Within r2SCAN on r2SCAN+rVV10 geometries, a free-standing (110) film of 10 cation layers cut from rock salt (Fm-3m) MgO (2×2 cell, with 2 × (O added as a peroxide) on each face per 50 Å² cell) (remark: not checked against measurements) is found to have a surface energy (mean of both faces, relative to the crystal and free O2 at 0 K) of 2.30 J/m², an energy relative to the bulk rock salt (Fm-3m) phase and free O2 at 0 K of 356.1 meV per cation, an energy change from the bare film (per O added as a peroxide, taking up O2, negative if favorable) of -0.336 eV and a magnitude of the difference between its faces' vacuum levels of 0.00 eV. Er on Zr's site in ZrSiO4 (space group I41/amd) was studied in HSE (remark: a lower state may be missing; the host's gap may be too narrow; not checked against measurements; 4f levels left out), where its transition level above valence band (+1/-1) equals 0.40 eV and its transition level below conduction band (+1/-1) equals 6.05 eV. Within HSE06 (partly with r2SCAN force constants) + T-matrix and Boltzmann transport, hydrogen on the oxygen site in rutile tin dioxide (space group P4_2/mnm, #136) (charge state +1, free-carrier scattering neglected, defect concentration 1 × 10²⁰ cm⁻³, directionally averaged) (remark: the same calculation in r2SCAN missed its lab check on dopants that give free carriers; the defect's scattering is probably a little low) is found to have a reduction of the lattice thermal conductivity at 300 K of 35 % and an added thermal resistivity at 300 K of 11 m K/kW. AlN (wurtzite), Ga content 12.5% and Lu content 12.5% of cation sites (fully relaxed Al36Ga6Lu6N48 supercell, one special quasi-random structure) was studied in HSE (remark: this method missed its lab check), where its theoretical band gap (counting any defect levels) equals 4.68 eV. Within PBE0-D3(BJ)//ωB97X-D3(BJ), the gas-phase dissociative electron attachment e⁻ + SnMeCl2 → SnMeCl + Cl⁻ (remark: not checked against measurements) is found to have a thermochemical threshold energy at 0 K of -0.93 eV. An O atom (bonded to 1 In, 1 Ga and 1 Zn; to 2 In, 1 Ga and 1 Zn without the defect; 2.93 Å from the defect) at an O vacancy holding one H (charge -1; as H on metal; the missing O was bonded to 2 In and 2 Zn; nearest metals In at 1.5 Å, In at 2.1 Å, Zn at 2.5 Å, Zn at 2.6 Å and Ga at 3.9 Å) in amorphous InGaZnO4 with a low mass density of 5.24 g cm⁻³ was studied in r²SCAN (remark: not checked against measurements; a learned potential made the glass; metals trap two of the electrons, and in HSE06 such forms are almost never as stable as charge +1; without the cell's charged background, about 0.2 eV higher per unit of positive charge; with the core hole its sign may differ), where its initial-state O 1s binding-energy shift (relative to its element's mean in the defect-free film) equals 0.64 eV and its initial-state O 1s binding-energy shift (relative to the same atom without the defect) equals -0.51 eV. the short-circuited TiN(111)/Pca2_1-Hf0.5Zr0.5O2(001)/TiN(111) heterostructure with each electrode terminated by its Ti plane (8 cation planes thick, ordered alloy, rock-salt TiN strained to fit the film, abrupt single-domain model, polarization counted from cubic fluorite, with 1 O added for each outermost cation at its top interface, at the top electrode) was studied in PBEsol with a finer k-mesh on r2SCAN+rVV10 geometries (remark: the same calculation in r2SCAN+rVV10 missed its lab check; a band edge is near the Fermi level in r2SCAN+rVV10, so carriers may spill into the film; includes any change in the interface's bonding), where its change in the electron barrier on polarization switching (pointing away from the electrode minus toward it) equals 0.98 eV. the gas-phase dissociative ionization e⁻ + SnMe(OH)3 → SnMe(OH)2 + OH⁺ + 2 e⁻ was studied in B2GP-PLYP-D3(BJ)//ωB97X-D3(BJ) (remark: not checked against measurements), where its thermochemical threshold energy at 0 K equals 16.83 eV. Within r2SCAN+rVV10, V_O near the a-HfO2/1L-MoS2 interface (d = 4.2 Å from interface 1 into a-HfO2, local coordination 3 × Hf) (remark: one site in one model; shallow levels aren't counted; a lower structure may be missing) is found to have a stable charge across the gap of monolayer MoS2 of 2 e. antipolar orthorhombic (Pbca) ZrO2 with Al on 3.12% of the cation sites, Ga on 3.12% of the cation sites and compensating vacancies on 1.56% of the O sites (stress-free, one quasi-random Zr30AlGaO63 cell) was studied in HSE06 on r2SCAN+rVV10 geometries (remark: not checked against measurements), where its theoretical band gap (counting any defect levels) equals 5.23 eV. Within PBEsol on HSE06 geometries, Ge on Si's site next to a vacancy of N in β-Si3N4 (space group P63/m) (charge 0, spin 1/2, on the N site with 3 Si at a mean 1.73 Å, about Cs symmetry, nucleus: Ge with 3 N at 1.90 to 1.95 Å, part of the defect, 2.71 Å from the atom with the most spin) is found to have a quadrupole coupling eQVzz/h of ⁷³Ge of 27.2 MHz and a net spin on the atom (in its Voronoi cell) of 0.105 electrons. Within r2SCAN-D4//ωB97X-D3(BJ), gaseous MoF4Cl⁻ (triplet, anion of: chlorotetrafluoromolybdenum) (remark: the singlet is spin-contaminated, so the true gap is probably about twice this) is found to have an electronic energy of the singlet relative to the triplet of 0.43 eV. the gas-phase silylation RuCl4 + SiH4 → Ru(SiH3)Cl3 + HCl was studied in ωB97M-V on a saddle from the learned potential OrbMol-v2 (remark: not checked against measurements; DFT didn't confirm this saddle; a ground state's spin is unsure), where its transition-state electronic energy relative to the separated reactants (singlet path) equals 83.8 kJ/mol and its transition-state electronic energy relative to the separated reactants (triplet path) equals 17.6 kJ/mol. Within HSE, YAgSb2 (space group P4/nmm, #129) (structure optimized with r2SCAN) is found to have a ballistic conductance per area (across the (001) plane) of 0.117 ×10¹⁵ S/m², a ballistic conductance per area (across the (100) plane) of 0.381 ×10¹⁵ S/m², a ballistic conductance per area (across the (110) plane) of 0.337 ×10¹⁵ S/m², a ballistic conductance per area (across the (101) plane) of 0.360 ×10¹⁵ S/m² and a ballistic conductance per area (across the (111) plane) of 0.326 ×10¹⁵ S/m². Gold on the titanium site in anatase titanium dioxide was studied in r2SCAN with HSE06 band edges (remark: a charge may not be stable; such peaks were too low in GaN), where its emission peak if radiative (hole capture at charge 0) equals 1.24 eV. the Σ7 (321)[-111] symmetric tilt grain boundary in fcc Ag was studied in LAK + Landauer transport (remark: the same calculation in r2SCAN missed its lab check), where its specific resistance equals 0.165 fΩ m², its mean electron reflection probability equals 12.8 % and its Landauer conductance per area equals 0.7723 ×10¹⁵ S/m². A surface O atom (bonded to H and Si, and to Ta of the adsorbate; level with the adsorbate-free surface's top heavy atom) beside the adsorbed product of the step O-TaCl4* + AlMe3 → O-TaMeCl3* + AlMe2Cl (earlier: TaCl5 binds at O-H and loses Cl as HCl) on silanol-terminated SiO2 (α-cristobalite, (101) face) with 4.9 single ≡Si–OH sites per nm² (surface coverage 0.61 nm⁻²) was studied in r2SCAN+rVV10 (remark: the product may have lower forms), where its bond length O-H equals 0.97 Å, its bond length O-Si equals 1.66 Å and its bond length O-Ta (to the adsorbate) equals 2.53 Å. Within r2SCAN ΔSCF, amorphous In-Ga-Zn oxide (In:Ga:Zn = 4:1:1) (defect-free, quenched sample 3) (remark: such values missed their lab check; a learned potential made the glass) is found to have a change in the mean binding-energy difference O 1s less In 3d (relative to crystalline In2O3) of -0.09 eV, a change in the mean binding-energy difference O 1s less Ga 2p (relative to crystalline β-Ga2O3) of -0.42 eV and a change in the mean binding-energy difference O 1s less Zn 2p (relative to crystalline ZnO) of -0.69 eV. the gas-phase reaction SiH3OCH(CH3)2 → CH3C(CH3)O + SiH4 was studied in RPBE//PBE0-D3(BJ) (remark: the same calculation in ωB97M-V missed its lab check on main-group barriers), where its activation enthalpy at 298 K (one step) equals 249.7 kJ/mol. The reaction Ru(tmm)(CO)3 → Ru(tmm)(CO)2* + CO (Ru(tmm)(CO)3 = tricarbonyl(trimethylenemethane)ruthenium) at a full inhibitor layer of (dimethylamino)trimethylsilane (bound by SiMe3(NMe2) + H* → SiC3H9* + C2H7N; 2.5 per nm²), less one molecule per cell, on amorphous HfO2 with 6.7 OH/nm² (1.19 nm² periodic slab, gas held at 10 Pa) was studied in transition-state theory on ωB97M-V//r2SCAN+rVV10 (remark: not checked against measurements; one patch of a glass that a learned potential made; with estimated vibrations), where its Arrhenius activation energy of desorption of the gaseous product (250 °C) equals 0.25 eV and its log10 of the rate constant of desorption of the gaseous product in s⁻¹ (250 °C) equals 11.5. an O vacancy near the interface of orthorhombic Hf0.5Zr0.5O2(100) on amorphous SiO2 (5.9 Å into the orthorhombic Hf0.5Zr0.5O2 from interface 1, at a site bonded to 1 Hf + 2 Zr) was studied in HSE (remark: one site in one model), where its net spin moment (charge state -1) equals 1 μB, its shortest distance across the vacancy, Hf-Zr (charge state -1) equals 3.40 Å and its largest Hirshfeld spin of one atom, on Zr (charge state -1) equals 0.39 μB. the aqueous equilibrium [Au(H2O)2]⁺ + C3H4N2 ⇌ [Au(C3H4N2)(H2O)]⁺ + H2O (ligand, in any protonation state: pyrazole) was studied in ωB97M-V/SMD//B3LYP-D4 with 12 explicit outer waters plus a DLPNO-CCSD(T) correction found without them (remark: the same calculation in ωB97M-V/SMD missed its lab check; the method's mean absolute error on like measurements is 2.3 log units), where its log10 of the binding constant at 25 °C equals 11.0. Within PBEsol on r2SCAN geometries, aluminum on the titanium site in TiSi2 (titanium disilicide) (space group Fddd, #70) (chemical potentials bounded by the elemental phases or spontaneous vacancy formation, competing compounds not considered) (remark: not checked against measurements) is found to have a solution energy (Ti-rich, Al from bulk Al) of 3.05 eV and a solution energy (Si-rich, Al from bulk Al) of 1.04 eV. a free-standing α-Al2O3(11-20) thin film (corundum, R-3c, 6 cation layers) (Miller indices referred to a 4.8 × 4.8 × 13.0 Å cell, 4 HF adsorbed per 36 Å² surface cell on each side) was studied in LDA on r2SCAN+rVV10 geometries (remark: not checked against measurements; some molecules are loosely bound and turn easily; sensitive to the arrangement of H), where its magnitude of the difference between its faces' vacuum levels equals 0.01 eV. cyclo[CCH(O)CH2CH2CCHCH2CH2]* + O* → cyclo[CCH(O)CH2CH2CCHCH2CH]* + OH* on Ru(0001) was studied in r2SCAN+rVV10//rev-vdW-DF2 (remark: the same calculation in rev-vdW-DF2 missed its lab check), where its activation barrier from the separately adsorbed reactants equals 1.41 eV. Within r2SCAN+rVV10, polar orthorhombic (Pca21) HfO2 with Gd on 6.25% of the cation sites, Si on 3.12% of the cation sites and compensating vacancies on 1.56% of the O sites (stress-free, one quasi-random Hf29Gd2SiO63 cell, uniform polarization reversal with the polar and spacer layers swapping roles) (remark: not checked against measurements; includes an atom's hop to another site) is found to have an energy of the reversed state relative to the start, with the dopants left in place of 23.6 meV per formula unit and a spontaneous polarization (half the charge switched along c) of 44.2 μC/cm². H_i point defect near the interface of a-HfO2 on a-In3GaZn2O8 (distance to interface 1 = 0.2 Å, in a-HfO2, CN(O) = 1 at q = +1, CN(In) = 1 and CN(Zn) = 1 at q = -1) was studied in TASK (remark: one site in one model; the same calculation in HSE06 missed its lab check), where its transition level above valence band of amorphous In3GaZn2O8 (+1/-1) equals 2.02 eV. a freestanding (011)-oriented Hf0.5Zr0.5O2 thin film 8 cation layers thick, cut from the ferroelectric orthorhombic Pca2_1 phase ([001] polar axis, Hf and Zr on alternating atomic planes, pristine surfaces identified by the unrelaxed slab's polarization) was studied in r2SCAN+rVV10 (remark: not checked against measurements; the film left that phase as it relaxed, and what it became depends on the search), where its mean bond length of O bound to 3 cations (at the polarization's positive face) equals 2.15 Å and its mean Bader charge of O bound to 3 cations (at the polarization's positive face) equals -1.31 e. Within PBEsol on r2SCAN geometries, a neutral nitrogen-site vacancy in ZrN (zirconium nitride) (space group Fm-3m, #225) (remark: not checked against measurements) is found to have a formation energy (against N2) of 3.40 eV. Within HSE06 ΔSCF, an O atom (bonded to 2 Si at 1.64 to 1.65 Å with an angle of 128°; 3.3 Å from the defect's centre; 0.9 Å into the amorphous SiO2 from the interface) at a Si dangling bond (backed by three Si, a centre of the Pb family) (charge +1; 1.1 Å into the Si from the interface) in a stack of SiO2 on Si(110) (remark: atoms' shifts narrowly missed their lab check; one small model of the interface) is found to have a core-level O 1s binding-energy shift (relative to the mean line inside the amorphous SiO2 without the defect) of -0.54 eV. interstitial hydrogen just below the silicon-terminated (110) surface of Mo3Si (H in its lowest-energy position at depths up to 2.15 Å, 1.5 atoms nm⁻²) was studied in rev-vdW-DF2, where its vibrational frequency of H in the fixed host (lowest of three modes) equals 1152 cm⁻¹, its vibrational frequency of H in the fixed host (middle of three modes) equals 1195 cm⁻¹ and its vibrational frequency of H in the fixed host (highest of three modes) equals 1631 cm⁻¹. Within PBE0-D3(BJ)//ωB97X-D3(BJ), the gas-phase ion-pair formation e⁻ + SiHMe(OEt)2 → SiH(OEt)2⁺ + CH3⁻ + e⁻ (remark: not checked against measurements) is found to have a thermochemical threshold energy at 0 K of 10.21 eV.